Compound	Case	Functional	Remark	q_IAO(Zn) in the ground state [e]
amorphous Al2O3 film on amorphous InGa3Zn2O8	Zn atom (bonded to 4 O at 1.89 to 2.19 Å; 2.9 Å from the defect's centre; 0.4 Å into the amorphous InGa3Zn2O8 from the interface) at an O vacancy with added 2 H (charge +4; 1.1 Å into the amorphous Al2O3 from the interface) in a stack	HSE	one small model of the interface; includes a wider rearrangement of the stack; atoms move off their sites; the passivant doesn't stay bonded at the defect	1.54
amorphous SiO2 on amorphous InGaZnO4 (model 2)	Zn atom (bonded to 4 O at 1.86 to 2.05 Å; 6.5 Å into the amorphous InGaZnO4 from the interface) in a stack	HSE	one small model of the interface	1.53
amorphous Al2O3 on amorphous InGaZn4O7	Zn atom (bonded to 4 O at 1.93 to 2.05 Å; 5.3 Å into the amorphous InGaZn4O7 from the interface) in a stack	HSE	one small model of the interface	1.50
amorphous HfO2 film on amorphous InGaZnO4	Zn atom (bonded to 5 O at 2.00 to 2.28 Å; 3.8 Å into the amorphous InGaZnO4 from the interface) in a stack	HSE	one small model of the interface	1.51